wurtzite-stannite Cu2CdGeS4, p-type carriers; HSE06+SOC; S at carrier concentration 1e+18 cm⁻³ and T = 600 K: 650 μV/K; S at carrier concentration 1e+19 cm⁻³ and T = 600 K: 453 μV/K; S at carrier concentration 1e+20 cm⁻³ and T = 600 K: 267 μV/K; S at carrier concentration 1e+21 cm⁻³ and T = 600 K: 118 μV/K